formula & space group & method & remark & result & expt. \\
\hline
LiNaS & P4/nmm, no. 129 & HSE06 hybrid DFT & - & volume per atom 17.4 Å3/atom & - \\
AsLaNdTe & P2_1/m, no. 11 & DFT (PBE) & - & enthalpy of formation -1.59 eV/atom & - \\
NaLuCdTe3 & R3m & HSE06 hybrid DFT & - & magnetic moment 0.00 μ_B/atom & - \\
Be10Mn3O16 & P2/m, no. 10 & r2SCAN+U & - & largest site-resolved magnetic moment 2.46 Bohr magnetons; μ_0M_s 0.00 T & - \\
B2ILi3 & P6_3/mmc, no. 194 & HSE06 hybrid DFT & - & calculated VBM–CBM gap 0.00 eV & - \\
NaBa2AsTe & P4/nmm & r2SCAN+rVV10 & - & enthalpy of formation -1.36 eV/atom & - \\
As2KZn2 & P-3m1, no. 164 & r2SCAN meta-GGA & - & density 4.53 g/cm3; decomposition energy ΔEd (compound minus competing phases) 56 meV per atom; atomization energy per atom 2.31 eV/atom; total DOS at the Fermi energy 0.47 per eV per atom & - \\
CsO2Tl & Pbca, no. 61 & r2SCAN meta-GGA & - & enthalpy of formation -1.07 eV/atom & - \\
CrVO4-type AlO4P & - & r2SCAN meta-GGA & - & shear modulus 103 GPa; Young's modulus 247 GPa & AlO4P (berlinite, P3121): shear modulus 33 GPa (single crystal, 298 K, isotropic average) \\
CoNbPd2 & I4/mmm, no. 139 & r2SCAN meta-GGA & - & volume per atom 14.6 Å3/atom & - \\
DyNbRh6 & Fm-3m & r2SCAN meta-GGA & 4f moments left out & magnetic moment 0.00 μ_B/atom & - \\
O3PRb & Pnma, no. 62 & DD-r2SCANH with spin-orbit coupling & - & calculated VBM–CBM gap 9.58 eV & - \\